| formula | theory | remark | nearest-neighbor Cl distance at the lowest-energy site [Å] | height above the topmost atom of the clean surface at the most stable adsorption site [Å] | Bader charge at the preferred adsorption site [e] | magnitude of the adatom's Hirshfeld magnetic moment (spin only) at the lowest-energy site [μB] |
|---|---|---|---|---|---|---|
| one Hf adatom on Cl/Si(100)-(2×1) with Cl–Si–Si–Cl dimers | r2SCAN+rVV10 | the adatom is only metastable, as it can enter the surface; the adatom is metastable, as it's lower once it enters or rearranges the surface; it lies within the top layers, so is no ordinary adatom | 2.60 | -2.12 | 1.46 | 0.66 |